| compound | symmetry | functional | result |
|---|---|---|---|
| Zn2GeS4 | I-4, No. 82 | DFT-HSE06 | average volume per atom 21 Å^3/atom |
| Hf2CuAl3(11-20) surface | R-3m, No. 166 | r²SCAN+rVV10 | vacuum work function 4.4 eV |
| Na2MnSnS4 | C2, No. 5 | HSE06, on the structure from r²SCAN+rVV10, of the electrons alone, at long wavelengths | birefringence 0.102; index of refraction 2.158 |
| MoZn6 | Fm-3m, No. 225 | DFT-r2SCAN | incompressibility 109 GPa |